Relaxed structures from a DFT study of N on S's site at the S core of the 30° Shockley partial in ZnS (F-43m)

They can include metastable forms and reference structures, such as a clean host or a free molecule. Learned potentials proposed many of the starting structures, and made any amorphous part.

The defect in the dipole's cell (NS287Zn288, charge -1), relaxed in r2SCAN:
576
Lattice="20.4859 -18.6917 0.9476 19.2474 18.6917 -1.1336 0 0 15.2456" pbc="T T T"
S 10.457 8.923 -0.545
Zn 12.669 9.677 -0.455
Zn 25.911 9.785 -0.539
S 12.691 12.041 -0.459
S 25.915 12.087 -0.506
S 14.912 5.792 -0.39
S 21.559 5.835 -0.363
Zn 17.103 6.574 -0.359
Zn 23.736 6.645 -0.427
S 17.103 8.921 -0.397
S 23.722 8.961 -0.449
Zn 19.303 9.711 -0.397
S 19.317 12.047 -0.382
Zn 14.911 12.8 -0.391
Zn 21.525 12.852 -0.416
S 21.556 15.179 -0.353
Zn 21.609 3.508 -0.275
Zn 17.183 15.94 -0.311
S 24.021 -0.405 -0.072
Zn 19.592 0.387 -0.086
Zn 26.147 0.439 -0.105
N 10.913 -0.463 -0.003
Zn 12.698 0.231 -0.037
S 15.374 -3.504 0.149
S 22.002 -3.502 0.093
Zn 17.539 -2.721 0.085
Zn 24.193 -2.745 0.117
S 28.747 -3.448 0.221
S 13.252 -6.62 0.334
Zn 28.735 -5.84 0.313
Zn 10.978 -2.384 0.26
Zn 8.878 -5.782 0.53
Zn 30.987 -2.78 0.537
S 8.872 -3.503 0.589
S 35.441 -3.541 0.621
Zn 4.532 -2.69 0.71
S 37.771 -0.408 0.749
S 4.601 -0.364 0.812
S 31.175 -0.399 0.802
Zn 35.608 0.388 0.795
Zn 2.449 0.408 0.901
S 35.748 2.718 0.976
Zn 4.867 3.502 1.092
Zn 31.47 3.608 1.107
S 31.448 5.9 1.172
Zn 9.675 0.181 1.327
Zn 29.25 0.628 1.314
S 9.399 2.632 1.322
S 29.255 2.872 1.344
Zn 7.136 6.578 1.276
Zn 27.023 6.699 1.348
S 11.578 5.789 1.433
S 27.017 8.997 1.356
Zn 24.821 12.882 1.404
Zn 11.593 3.405 1.482
S 24.857 5.859 1.476
Zn 13.779 6.553 1.5
Zn 20.432 6.611 1.54
S 13.783 8.916 1.458
S 20.418 8.941 1.507
Zn 15.989 9.687 1.504
Zn 22.612 9.746 1.46
S 16.01 12.035 1.514
S 22.616 12.067 1.482
Zn 18.223 12.822 1.526
S 16.117 2.711 1.619
S 22.737 2.717 1.639
Zn 18.295 3.485 1.639
Zn 24.884 3.546 1.555
S 18.246 5.824 1.554
S 18.263 15.161 1.588
Zn 20.484 15.966 1.56
S 14.11 -0.402 1.839
S 20.725 -0.399 1.833
S 27.322 -0.387 1.83
Zn 16.257 0.373 1.8
Zn 22.886 0.393 1.817
S 23.099 -15.943 2.027
S 18.679 -3.502 1.999
S 25.355 -3.494 2.043
Zn 14.224 -2.709 2.048
Zn 20.859 -2.731 1.985
Zn 18.717 -15.17 2.054
S 18.765 -12.838 2.124
S 25.384 -12.833 2.131
Zn 20.98 -12.055 2.103
S 20.987 -9.716 2.121
Zn 23.197 -8.951 2.133
S 16.55 -6.608 2.133
S 23.184 -6.604 2.095
Zn 25.39 -5.854 2.135
Zn 18.736 -5.828 2.085
S 12.068 -3.498 2.137
Zn 27.561 -2.758 2.09
Zn 14.411 -12.023 2.202
S 14.387 -9.716 2.232
S 27.625 -9.741 2.209
Zn 16.582 -8.925 2.157
S 29.848 -6.61 2.237
Zn 12.133 -5.783 2.225
Zn 29.838 -8.989 2.293
Zn 9.973 -8.912 2.375
S 9.955 -6.618 2.418
Zn 32.073 -5.887 2.389
S 32.109 -3.519 2.446
Zn 34.352 -2.77 2.529
Zn 7.798 -2.678 2.495
S 5.582 -3.499 2.606
S 7.861 -0.382 2.744
S 34.48 -0.42 2.69
Zn 5.736 0.413 2.711
Zn 32.352 0.43 2.73
Zn 38.888 0.396 2.663
S 1.321 -0.387 2.797
Zn 34.7 3.534 2.892
S 32.484 2.739 2.996
S 5.954 2.752 3.011
Zn 30.351 6.688 3.092
Zn 8.236 3.429 3.15
S 8.229 5.809 3.197
S 28.145 5.926 3.241
Zn 28.117 3.643 3.262
Zn 10.451 6.543 3.321
S 10.457 8.924 3.266
Zn 25.906 9.776 3.271
S 25.898 12.079 3.304
S 12.782 2.693 3.438
S 14.919 5.816 3.422
S 21.557 5.834 3.448
Zn 23.734 6.642 3.384
S 17.105 8.929 3.414
S 23.717 8.959 3.361
Zn 12.669 9.676 3.356
Zn 19.306 9.715 3.414
S 12.691 12.04 3.352
S 19.318 12.05 3.429
Zn 14.911 12.8 3.42
Zn 21.526 12.852 3.395
S 26.008 2.744 3.466
Zn 14.963 3.465 3.507
Zn 21.609 3.507 3.536
Zn 17.114 6.585 3.453
S 21.554 15.18 3.457
Zn 17.182 15.94 3.5
S 19.44 2.716 3.558
S 10.916 -0.469 3.652
S 17.419 -0.393 3.727
S 24.02 -0.406 3.739
Zn 19.583 0.386 3.719
Zn 26.146 0.439 3.706
Zn 13.015 0.353 3.759
Zn 22.015 -15.171 3.934
S 22.001 -3.503 3.905
Zn 17.539 -2.718 3.891
Zn 24.193 -2.747 3.93
S 19.786 -15.959 3.954
S 22.067 -12.828 4.008
Zn 24.292 -12.068 4.034
Zn 17.686 -12.045 4.036
S 24.305 -9.714 4.046
Zn 19.882 -8.94 4.027
S 19.858 -6.607 3.995
Zn 15.426 -5.818 4.037
Zn 22.055 -5.843 3.994
S 15.371 -3.505 3.952
S 28.747 -3.447 4.034
S 15.478 -12.838 4.098
S 17.68 -9.72 4.059
Zn 26.523 -8.967 4.106
Zn 13.28 -8.918 4.141
S 13.245 -6.616 4.123
S 26.524 -6.599 4.055
Zn 28.735 -5.838 4.126
Zn 11.018 -2.71 4.094
S 11.081 -9.706 4.264
Zn 8.857 -5.819 4.335
Zn 30.987 -2.779 4.349
S 8.835 -3.528 4.399
S 35.44 -3.542 4.432
Zn 4.527 -2.695 4.525
S 4.596 -0.366 4.626
S 31.176 -0.399 4.614
S 37.768 -0.408 4.559
Zn 35.605 0.39 4.607
Zn 2.438 0.408 4.712
Zn 9.062 0.312 4.752
S 35.747 2.72 4.789
Zn 4.856 3.503 4.917
Zn 31.47 3.607 4.918
S 31.448 5.9 4.983
Zn 29.25 0.627 5.125
S 9.33 2.671 5.085
Zn 7.132 6.577 5.097
S 29.255 2.871 5.155
S 11.565 5.763 5.244
Zn 27.022 6.692 5.158
S 27.013 8.99 5.165
Zn 24.813 12.873 5.222
Zn 11.573 3.366 5.3
S 24.855 5.855 5.286
Zn 13.765 6.544 5.316
S 13.777 8.908 5.27
S 20.415 8.94 5.319
Zn 15.984 9.683 5.316
Zn 22.609 9.741 5.273
S 16.007 12.032 5.326
S 22.609 12.062 5.295
Zn 18.219 12.819 5.338
S 16.124 2.713 5.434
S 22.736 2.715 5.45
Zn 24.883 3.543 5.366
S 18.246 5.825 5.366
Zn 20.433 6.61 5.352
S 18.258 15.158 5.399
Zn 20.479 15.964 5.372
Zn 18.302 3.488 5.453
S 20.72 -0.399 5.641
S 27.321 -0.388 5.641
Zn 16.297 0.377 5.628
Zn 22.882 0.391 5.626
S 14.148 -0.399 5.687
S 23.093 -15.944 5.84
S 18.674 -3.5 5.807
Zn 20.856 -2.731 5.796
Zn 18.717 -15.169 5.867
S 18.765 -12.837 5.937
S 25.382 -12.834 5.945
Zn 20.98 -12.055 5.918
S 20.987 -9.716 5.934
Zn 23.198 -8.953 5.949
S 16.544 -6.607 5.943
S 23.183 -6.605 5.908
Zn 18.733 -5.827 5.895
S 25.354 -3.495 5.856
Zn 27.561 -2.759 5.902
Zn 14.242 -2.718 5.855
Zn 14.409 -12.021 6.012
S 14.383 -9.713 6.041
S 27.625 -9.743 6.023
Zn 16.58 -8.925 5.968
S 29.848 -6.612 6.049
Zn 25.39 -5.855 5.951
Zn 12.147 -5.838 6.045
S 12.099 -3.551 5.996
Zn 29.839 -8.991 6.107
Zn 9.971 -8.928 6.182
S 9.954 -6.634 6.22
Zn 32.073 -5.888 6.201
S 32.109 -3.52 6.258
Zn 34.352 -2.771 6.341
Zn 7.792 -2.699 6.336
S 5.573 -3.509 6.419
S 7.827 -0.403 6.549
S 34.481 -0.42 6.502
Zn 32.353 0.431 6.543
Zn 38.882 0.396 6.473
S 1.313 -0.389 6.607
Zn 5.702 0.391 6.563
Zn 34.699 3.536 6.704
S 5.939 2.735 6.828
S 32.483 2.74 6.808
Zn 30.35 6.684 6.904
Zn 8.213 3.418 6.985
S 8.226 5.798 7.012
Zn 28.116 3.639 7.073
S 28.143 5.923 7.052
Zn 10.45 6.532 7.137
S 10.456 8.915 7.077
Zn 25.902 9.763 7.082
S 25.891 12.064 7.115
S 12.767 2.676 7.246
S 14.911 5.807 7.233
Zn 23.733 6.636 7.195
S 17.1 8.923 7.226
S 23.713 8.951 7.173
Zn 12.666 9.673 7.169
Zn 19.3 9.71 7.226
S 12.689 12.037 7.164
S 19.311 12.044 7.24
Zn 14.909 12.798 7.232
Zn 21.518 12.845 7.209
S 26.007 2.742 7.277
Zn 14.95 3.455 7.318
Zn 21.61 3.505 7.348
S 21.556 5.831 7.26
Zn 17.106 6.58 7.264
S 21.543 15.171 7.268
Zn 17.181 15.939 7.313
S 19.442 2.715 7.372
S 10.921 -0.528 7.529
Zn 19.594 0.385 7.536
Zn 26.144 0.437 7.517
S 17.43 -0.394 7.554
S 24.016 -0.406 7.55
Zn 12.977 0.338 7.601
S 21.998 -3.502 7.715
Zn 17.542 -2.72 7.707
Zn 24.191 -2.747 7.741
S 19.786 -15.959 7.767
Zn 22.016 -15.172 7.754
S 22.069 -12.83 7.821
Zn 17.684 -12.044 7.848
Zn 19.879 -8.939 7.839
S 19.854 -6.606 7.806
Zn 22.052 -5.842 7.805
S 15.373 -3.506 7.769
S 28.746 -3.449 7.845
S 15.475 -12.836 7.91
Zn 24.297 -12.074 7.856
S 17.677 -9.718 7.871
S 24.306 -9.719 7.86
Zn 26.527 -8.979 7.928
S 26.525 -6.608 7.869
Zn 15.426 -5.82 7.852
Zn 28.734 -5.841 7.939
Zn 13.28 -8.93 7.959
S 13.249 -6.629 7.953
Zn 11.01 -2.731 7.952
S 11.079 -9.711 8.076
Zn 8.854 -5.85 8.145
S 8.835 -3.569 8.207
S 35.439 -3.543 8.244
Zn 30.987 -2.781 8.161
Zn 4.516 -2.708 8.344
S 4.564 -0.384 8.45
S 31.175 -0.4 8.425
S 37.771 -0.409 8.373
Zn 35.607 0.388 8.419
Zn 2.421 0.408 8.529
Zn 9.097 0.278 8.609
S 35.747 2.719 8.599
Zn 31.469 3.608 8.731
Zn 4.872 3.487 8.754
S 31.446 5.9 8.796
Zn 29.249 0.626 8.937
S 9.338 2.652 8.893
Zn 7.149 6.538 8.94
S 29.254 2.871 8.967
Zn 27.021 6.688 8.971
S 27.012 8.984 8.977
Zn 24.806 12.858 9.036
Zn 11.572 3.354 9.126
S 11.564 5.757 9.056
S 24.854 5.852 9.098
Zn 13.761 6.54 9.13
S 13.776 8.905 9.082
S 20.41 8.935 9.13
Zn 15.982 9.68 9.129
Zn 22.604 9.733 9.085
S 16.005 12.03 9.138
S 22.601 12.051 9.106
S 16.119 2.712 9.243
Zn 24.883 3.541 9.179
S 18.243 5.822 9.176
Zn 20.43 6.606 9.163
Zn 18.218 12.818 9.151
S 18.258 15.157 9.212
Zn 20.479 15.962 9.187
S 22.735 2.714 9.263
Zn 18.297 3.486 9.265
Zn 22.882 0.39 9.44
S 14.152 -0.404 9.51
S 20.72 -0.399 9.46
S 27.321 -0.388 9.452
Zn 16.296 0.378 9.452
S 18.674 -3.499 9.623
Zn 20.856 -2.731 9.609
S 23.097 -15.947 9.656
Zn 18.717 -15.17 9.68
S 18.764 -12.838 9.747
Zn 20.979 -12.056 9.729
S 20.985 -9.717 9.744
S 23.182 -6.605 9.718
Zn 18.731 -5.827 9.709
S 25.353 -3.496 9.666
Zn 27.56 -2.76 9.713
Zn 14.243 -2.718 9.677
S 25.388 -12.847 9.763
Zn 14.408 -12.02 9.827
S 27.629 -9.768 9.841
Zn 23.196 -8.953 9.76
Zn 16.577 -8.924 9.781
S 16.543 -6.606 9.76
Zn 25.389 -5.856 9.761
S 12.104 -3.56 9.835
S 14.381 -9.712 9.862
Zn 29.836 -8.999 9.92
S 29.847 -6.619 9.86
Zn 12.141 -5.846 9.876
Zn 9.97 -8.933 9.998
S 9.95 -6.641 10.037
Zn 32.071 -5.891 10.013
S 32.108 -3.523 10.069
Zn 7.771 -2.691 10.122
S 5.559 -3.532 10.23
Zn 34.352 -2.772 10.153
S 7.846 -0.451 10.339
S 34.481 -0.421 10.313
Zn 38.886 0.394 10.29
S 1.317 -0.392 10.431
Zn 5.763 0.352 10.357
Zn 32.352 0.43 10.354
Zn 34.699 3.534 10.515
S 5.967 2.707 10.649
S 32.483 2.739 10.619
Zn 30.35 6.688 10.718
S 8.242 5.723 10.841
Zn 8.282 3.267 10.88
Zn 28.117 3.641 10.886
S 28.144 5.925 10.866
Zn 10.439 6.521 10.948
S 10.454 8.908 10.888
Zn 25.902 9.762 10.895
S 25.893 12.06 10.927
S 14.914 5.806 11.044
Zn 23.732 6.635 11.007
S 17.102 8.923 11.037
S 23.713 8.949 10.985
Zn 12.663 9.668 10.981
Zn 19.302 9.71 11.037
S 12.688 12.034 10.975
Zn 14.908 12.796 11.044
Zn 21.522 12.847 11.02
S 12.766 2.668 11.063
S 26.008 2.743 11.09
Zn 14.938 3.45 11.128
S 21.555 5.829 11.071
Zn 17.107 6.579 11.075
S 19.313 12.045 11.052
S 21.549 15.173 11.081
Zn 17.182 15.938 11.125
S 19.438 2.714 11.184
Zn 21.607 3.504 11.16
Zn 26.146 0.438 11.329
S 17.421 -0.392 11.38
S 24.02 -0.406 11.362
Zn 12.964 0.297 11.417
Zn 19.585 0.385 11.353
S 22 -3.503 11.527
Zn 17.54 -2.718 11.523
S 10.863 -0.469 11.49
S 19.787 -15.961 11.578
Zn 22.017 -15.175 11.566
S 22.068 -12.831 11.632
Zn 19.88 -8.94 11.649
S 19.856 -6.607 11.616
Zn 22.053 -5.842 11.615
S 15.373 -3.503 11.59
Zn 24.192 -2.746 11.551
S 15.476 -12.838 11.721
Zn 24.296 -12.075 11.665
Zn 17.684 -12.045 11.659
S 17.678 -9.719 11.681
S 24.306 -9.72 11.669
Zn 26.528 -8.98 11.732
S 26.524 -6.609 11.677
Zn 15.422 -5.815 11.67
Zn 28.734 -5.843 11.748
S 28.746 -3.45 11.656
Zn 13.277 -8.918 11.78
S 13.244 -6.617 11.786
Zn 11.008 -2.703 11.755
S 11.079 -9.706 11.894
Zn 8.852 -5.833 11.96
S 8.827 -3.56 12.011
Zn 30.986 -2.781 11.972
S 35.439 -3.544 12.056
Zn 4.527 -2.704 12.153
S 31.175 -0.4 12.236
S 37.769 -0.41 12.186
Zn 35.606 0.388 12.23
S 4.602 -0.382 12.269
Zn 2.455 0.403 12.342
S 35.747 2.718 12.41
Zn 4.88 3.486 12.545
Zn 31.47 3.608 12.542
S 31.447 5.9 12.608
Zn 29.25 0.628 12.749
Zn 7.153 6.542 12.72
S 9.422 2.571 12.804
S 29.255 2.872 12.779
Zn 27.023 6.695 12.784
S 27.016 8.993 12.792
Zn 24.813 12.861 12.845
Zn 11.573 3.399 12.939
S 11.58 5.787 12.867
S 24.856 5.856 12.91
Zn 13.776 6.55 12.941
S 13.783 8.914 12.894
S 20.413 8.936 12.942
Zn 15.988 9.685 12.94
Zn 22.607 9.736 12.896
S 16.009 12.034 12.95
S 22.607 12.055 12.918
Zn 24.884 3.544 12.99
S 18.243 5.821 12.988
Zn 20.429 6.607 12.975
Zn 18.221 12.82 12.962
S 18.262 15.159 13.023
Zn 20.484 15.964 12.997
S 16.113 2.711 13.054
S 22.736 2.716 13.074
Zn 18.29 3.484 13.076
S 20.725 -0.399 13.269
S 27.322 -0.388 13.263
Zn 16.259 0.376 13.275
Zn 22.886 0.392 13.251
S 18.678 -3.502 13.434
Zn 20.858 -2.731 13.42
S 14.115 -0.392 13.36
S 23.105 -15.948 13.465
Zn 18.716 -15.171 13.49
Zn 20.979 -12.055 13.538
S 23.183 -6.604 13.528
Zn 18.735 -5.828 13.519
S 25.354 -3.495 13.476
Zn 27.561 -2.759 13.524
Zn 14.229 -2.7 13.486
Zn 10.022 0.025 13.543
S 18.764 -12.838 13.558
S 25.389 -12.846 13.569
Zn 14.409 -12.022 13.637
S 27.629 -9.765 13.645
S 20.986 -9.716 13.554
Zn 23.196 -8.952 13.568
Zn 16.58 -8.925 13.592
S 16.548 -6.608 13.569
Zn 25.389 -5.855 13.569
S 14.385 -9.715 13.671
Zn 29.837 -8.998 13.727
S 29.847 -6.617 13.671
Zn 12.129 -5.791 13.702
S 12.083 -3.505 13.669
Zn 9.971 -8.915 13.813
Zn 32.072 -5.89 13.823
S 9.95 -6.622 13.854
S 32.108 -3.522 13.88
Zn 7.773 -2.693 13.938
S 5.565 -3.529 14.042
Zn 34.352 -2.772 13.964
S 34.48 -0.421 14.125
Zn 38.89 0.395 14.098
S 1.321 -0.389 14.236
Zn 5.812 0.395 14.151
Zn 32.352 0.43 14.164
S 7.865 -0.469 14.268
Zn 34.7 3.533 14.326
S 32.483 2.739 14.43
S 5.979 2.739 14.453
Zn 30.351 6.691 14.528
Zn 8.286 3.369 14.619
S 8.24 5.778 14.648
Zn 28.117 3.643 14.697
S 28.145 5.927 14.677
Zn 10.45 6.54 14.753
S 12.75 2.644 14.871
S 26.009 2.744 14.901
Zn 14.922 3.425 14.94
S 19.441 2.716 14.993
S 17.433 -0.396 15.177
S 19.788 -15.96 15.388
Zn 22.018 -15.173 15.369
S 22.068 -12.83 15.44
S 19.858 -6.607 15.428
Zn 22.054 -5.842 15.427
S 15.478 -12.839 15.532
Zn 24.295 -12.071 15.466
Zn 17.685 -12.046 15.47
S 17.68 -9.72 15.493
S 24.305 -9.716 15.477
Zn 26.526 -8.974 15.534
Zn 19.882 -8.94 15.46
S 26.524 -6.604 15.486
Zn 15.428 -5.813 15.476
Zn 13.28 -8.92 15.584
S 11.08 -9.704 15.703
